Calculated properties

At the scalar-relativistic ωB97M-V level, a pair of neutral Li and Ti atoms in vacuum (lowest electronic state found, unrestricted calculation) (remark: unlike r2SCAN's) shows a net number of unpaired spins (1.1 Å apart) of 1, a net number of unpaired spins (1.2 Å apart) of 1 and a net number of unpaired spins (1.3 Å apart) of 1. According to ωB97M-V//ωB97X-D3(BJ), the product-side complex along the gas-phase abstraction path from MoBr4 + SiH3 to MoBr3 + SiH3Br (multiplicity = 4) (remark: not checked against measurements) has an enthalpy at 298 K relative to the separated reactants of -152.5 kJ/mol. According to r2SCAN + T-matrix and Boltzmann transport, a vanadium atom occupying an Al lattice site in α-alumina in R-3c, #167 (isotropic average, -1 charge state, 3 unpaired spins, electron-phonon scattering not included) (remark: this method missed its lab check on dopants that give free carriers; the defect's scattering is probably a little low; leaves out scattering by the defect's spin or reorientation) has a lattice thermal conductivity at 300 K (1e17 defects/cm³) of 39.5 W/(m K), a lattice thermal conductivity at 300 K (1e18 defects/cm³) of 39.5 W/(m K), a lattice thermal conductivity at 300 K (1e19 defects/cm³) of 38.9 W/(m K), a lattice thermal conductivity at 300 K (1e20 defects/cm³) of 34.7 W/(m K) and a lattice thermal conductivity at 300 K (1e21 defects/cm³) of 22.2 W/(m K). According to r2SCAN+rVV10, Cl on Sb's site in free-standing monolayer antimonene (buckled honeycomb) (remark: the carrier is lower when delocalised; the same atoms are lower as another defect; such values missed their lab check) has a transition level above valence band (+1/0) of -0.51 eV, a transition level below conduction band (+1/0) of 2.01 eV and a transition level relative to the vacuum level (+1/0) of -5.58 eV. According to LAK with a full core hole on r2SCAN geometries, an O atom (neighbours Ga at 1.85 Å (which has 4 O), Zn at 1.95 Å (4 O), In at 2.09 Å (4 O); 3.35 Å from the defect) at an O vacancy (charge 0; the missing O was bonded to 1 In, 2 Ga and 1 Zn; nearest metals Ga at 1.6 Å, In at 1.6 Å, Zn at 1.9 Å, Ga at 3.2 Å and Ga at 3.2 Å) in amorphous InGaZnO_x (In/Ga/Zn molar ratio 1/2/1) (remark: such values missed their lab check; a learned potential made the glass; includes a lasting rearrangement of the glass) has a shift of the onset of the O K-edge absorption (relative to the same atom without the defect) of -0.15 eV and a shift of the centroid of the O K-edge absorption (relative to the same atom without the defect) of 0.16 eV. At the harmonic transition-state theory on rev-vdW-DF2 level, the dissociation of adsorbed CH2CCH into adsorbed CH2CC and H on Mo/N-terminated β-Mo2N(001) (remark: this method missed its lab check on barriers; the program warned about an electronic state) shows a log10 of the forward rate constant in s⁻¹ (200 °C) of 11.1, a log10 of the forward rate constant in s⁻¹ (300 °C) of 11.4, a log10 of the forward rate constant in s⁻¹ (400 °C) of 11.7 and a log10 of the backward rate constant in s⁻¹ (300 °C, per site at unit coverages) of 8.5. At the r2SCAN level, an O atom (bonded to 3 In and 1 Ga; 3.76 Å from the defect) at an O vacancy (charge 0; the missing O was bonded to 4 In; nearest metals In at 1.9 Å, In at 2.1 Å, In at 2.3 Å, In at 3.0 Å and Ga at 3.2 Å) in amorphous indium-gallium oxide (3:1 In:Ga) (remark: such values missed their lab check; a learned potential made the glass; it may ionize in a larger cell) shows a quadrupole coupling C_Q of ¹⁷O of 2.25 MHz and a field-gradient asymmetry η of 0.66. At the r2SCAN+rVV10 level, a free-standing (001) film of 6 cation layers cut from monoclinic (P21/c) ZrO2 (with 2 HF taken up on each face per 27 Å² cell) (remark: not checked against measurements) shows a mean bond length of OH bound to 2 cations (at the surface) of 2.14 Å and a mean Bader charge of OH bound to 2 cations (at the surface) of -0.66 e. According to transition-state theory on r2SCAN+rVV10, the reaction HfCl4 → HfCl3* + Cl* at a full inhibitor layer of 1,3-dimethylimidazol-2-ylidene (bound by IMe → C5H7N2* + ½ H2; 3.4 per nm²), less one molecule per cell, on bare Cu(111) (1.48 nm² cell, gas at 10 Pa) (remark: not checked against measurements; the inhibitors move aside, over an unknown barrier; the product can fall back, so it assumes a further step that takes 1 s; with estimated vibrations) has a log10 of the net rate per site in s⁻¹, ignoring competing reactions (150 °C) of 0.9, a log10 of the net rate per site in s⁻¹, ignoring competing reactions (250 °C) of 0.3 and a log10 of the net rate per site in s⁻¹, ignoring competing reactions (350 °C) of -1.6. According to scalar-relativistic PBE0, an isolated pair of neutral Al and Bi atoms (lowest electronic state found, relative to the separate atoms) (remark: not checked against measurements) has an interaction energy (0.6 Å apart) of 915.7 eV, an interaction energy (0.7 Å apart) of 555.9 eV, an interaction energy (0.8 Å apart) of 345.3 eV and an interaction energy (0.9 Å apart) of 215.4 eV. According to ωB97M-V/C-PCM//B3LYP-D4, aqueous-phase scission of the silicon–oxygen bond in SiF3-OSi(OH)3 (a molecular model for SiO2) by HCl (explicit solvation by 3 extra waters, 1 molar etchant in preassociated form, associative channel) (remark: this method missed its lab check; the change with temperature is unreliable) has a log10 of the Eyring rate per bond in s⁻¹ (80 °C, 1 mol/L of preassociated etchant) of -0.3. According to HSE06, ZrO2 in the tetragonal P42/nmc phase with 6.25% aluminum and 6.25% tantalum substitution on the cation sublattice (σ = 0, single SQS configuration, Zr28Al2Ta2O64) (remark: not checked against measurements; the tetragonal cell is distorted, and is tetragonal only on average; the cell is held, and may deform if free) has a mean optical permittivity of 4.58. At the ωB97M-V//ωB97X-D3(BJ) level, the gas-phase dissociation TaCl4(OEt)⁺ → TaCl4⁺ + OEt (remark: not checked against measurements; a structure keeps a stray imaginary mode) shows a dissociation energy at 0 K of 1.51 eV. According to B2GP-PLYP-D3(BJ)//ωB97X-D3(BJ), the reaction LuCl2(g) + e⁻ → LuCl⁻(g) + Cl(g) (remark: not checked against measurements) has a thermochemical threshold energy at 0 K of 4.15 eV. At the B2GP-PLYP-D3(BJ)//ωB97X-D3(BJ) level, the gas-phase dissociative electron attachment e⁻ + Rh(MeCp)(C4H6) → Rh(C4H6)⁻ + MeCp (ligand: butadiene) (remark: not checked against measurements; a ground state's spin is unsure) shows a thermochemical threshold energy at 0 K of 4.00 eV. According to DD-r2SCAN, a Rh atom occupying a Ga lattice site in InGaZnO4 (IGZO) in P2/m, #10 (cation-ordered cell, minimum-energy defect configuration for every charge state) (remark: the supercell may bias an open shell's anisotropy; not checked against measurements) has a lowest principal value of the elastic dipole (positive if it expands the crystal) (charge 0) of 4.0 eV, a middle principal value of the elastic dipole (positive if it expands the crystal) (charge 0) of 6.6 eV and a highest principal value of the elastic dipole (positive if it expands the crystal) (charge 0) of 7.7 eV. At the r2SCAN level, Cl diffusion along the coincidence interface of Mo(110) with Ti-terminated TiN(111) (14:13 lattice match, 0.8° rotation, strains of 0.2% and -2.7% in TiN) (remark: this method missed its lab check; an idealized interface) shows an energy of the substitutional Cl above the most stable state of Cl there of 0.00 eV and an energy of the Cl interstitial or interstitialcy above the most stable state of Cl there of 0.44 eV. At the r2SCAN-D4//ωB97X-D3(BJ) level, the Br⁻ + NF⁺ ion-pair channel of gas-phase NFBr under electron impact (remark: not checked against measurements) shows a thermochemical threshold energy at 0 K of 10.75 eV. According to LAK on r2SCAN geometries, an O atom (bonded to 2 In and 1 Ga; 3.46 Å from the defect) at interstitial H (charge -1; as a hydroxyl; nearest metals Ga at 2.4 Å, In at 2.6 Å, Ga at 2.9 Å, Ga at 3.0 Å and Ga at 3.1 Å) in amorphous indium-gallium oxide (1:1 In:Ga) (remark: such values missed their lab check; a learned potential made the glass; metals trap two of the electrons, and in HSE06 such forms are almost never as stable as charge +1; includes a lasting rearrangement of the glass) has a quadrupole coupling C_Q of ¹⁷O of 2.46 MHz. At the r2SCAN on r2SCAN+rVV10 geometries level, one Kr atom in fluorosilicate glass (SiOF) with 7% F (modelled as Si36F8O68) (at one cell's bottleneck, in a ring of 7 Si and 7 O atoms, centred 2.02 Å from the nearest atom of the undisturbed glass, closest contact Kr to O 2.79 Å) (remark: not checked against measurements; the glass is a bond-switching model) shows a barrier to permeation (highest point of the easiest path through the glass, relative to the free gas) of 1.50 eV and a barrier to diffusion (highest point of the easiest path through the glass, relative to the lowest site) of 1.57 eV. According to RPBE//rev-vdW-DF2, the reaction C2H5* → CH3CH* + H* on Ir(111) (remark: not checked against measurements) has a reaction energy (each species adsorbed separately) of -0.01 eV. At the rev-vdW-DF2 level, the reaction SiCl3* → SiCl2* + Cl* on Si-terminated C54-TiSi2(111) (remark: not checked against measurements) shows a reaction energy (each species adsorbed separately) of 0.08 eV. According to B3LYP-D4/C-PCM with no outer waters, aqueous [Ta(HCO3)(OH)4(H2O)] (distorted octahedral, singlet, ligand bound by 1 O, protonated at O; ligand, in any protonation state: carbonate) has a bond length from Ta to the ligand's O of 2.049 Å, a shortest bond length from Ta to hydroxide of 1.916 Å, a longest bond length from Ta to hydroxide of 2.006 Å and a bond length from Ta to water of 2.290 Å. At the HISS level, oxygen interstitial defect in amorphous In-Ga-Zn oxide of metal composition In:Ga:Zn = 2:1:3 (at a site where it rests at charge 0 as a peroxide ion, with O bonded to In at 2.09 Å, In at 2.19 Å, and O bonded to In at 2.20 Å, Zn at 2.24 Å, Fermi level at the conduction band minimum, against ½O2) (remark: a learned potential made the glass; not checked against measurements, and a related check on crystals missed; a single hole may be bound too weakly; one site in one model) shows a formation energy (charge -1) of -0.39 eV. At the DD-r2SCAN level, a H interstitial in CaF2 (calcium fluoride) in Fm-3m, #225 (ground-state configuration in each charge state) (remark: not checked against measurements) shows an isotropic principal value of the elastic dipole (positive if it expands the crystal) (charge -1, Fermi level at the valence band top) of 4.7 eV. At the RPBE//rev-vdW-DF2 level, the reaction Ni(CH2CHCH2)(Cp)* → Ni(Cp)* + CH2CHCH2* on Al/Ni-terminated NiAl(110) (remark: DFT didn't follow the whole path) shows an energy of the transition state relative to the gas-phase reactant of 1.99 eV. At the HSE06 level, Pd5AgP in P4/mmm, #123 (crystal structure from r2SCAN) shows a mean Fermi velocity of 7.95 ×10⁵ m/s. According to r2SCAN+rVV10//rev-vdW-DF2, the reaction cyclo[C(C(C)(CH2))CHCHC(CO)CHCH]* → cyclo[C(C(C)(CH2))CHCHCCHCH]* + CO* on Ru(10-11) (remark: the same calculation in rev-vdW-DF2 missed its lab check) has an activation barrier from the adsorbed reactant of 1.17 eV. At the transition-state theory with Eckart tunneling on PBE0-D3(BJ)//ωB97X-D3(BJ) level, the gas-phase protolysis Ru(C2H5)Cp(CO)2 + H2O2 → Ru(OOH)Cp(CO)2 + C2H6 (remark: the same calculation in ωB97M-V missed its lab check on rates) shows a log10 of the rate constant in cm³ molecule⁻¹ s⁻¹ (100 °C, high-pressure limit) of -40.7, a log10 of the rate constant in cm³ molecule⁻¹ s⁻¹ (200 °C, high-pressure limit) of -35.2, a log10 of the rate constant in cm³ molecule⁻¹ s⁻¹ (300 °C, high-pressure limit) of -31.6 and a log10 of the rate constant in cm³ molecule⁻¹ s⁻¹ (400 °C, high-pressure limit) of -29.0. At the PBEsol on r2SCAN geometries level, Li replacing Al at the peak of the γ-surface path for a 1/6[11-2] displacement on (111) in Al (aluminum) in Fm-3m, #225 (remark: not checked against measurements) shows a segregation energy (on the site nearest the fault plane, negative if bound) of 0.010 eV. At the PBEsol level, Co impurity at the coincidence-matched Ru(0001)/Ta(110) (bcc) heterointerface (areal solute density 1/0.76 nm⁻², commensurate 6:5 surface cells, θ = 19.5°, ε(Ta) = 0.2%, -1.8%) (remark: not checked against measurements; an idealized interface, with no sites tried inside the Ta) shows a segregation energy from a substitutional site in bulk Ru (negative if bound) (most stable site) of -0.23 eV. According to HISS, a H interstitial paired with a N interstitial in monoclinic hafnium oxide (μ_tot(q = +2) = 0 μB, μ_tot(q = +1) = 1 μB, q = +1 in a metastable atomic configuration) (remark: one charge is never the lowest (negative U); this method missed its lab check) has a transition level above valence band (+2/+1) of 5.76 eV and a transition level below conduction band (+2/+1) of 0.82 eV.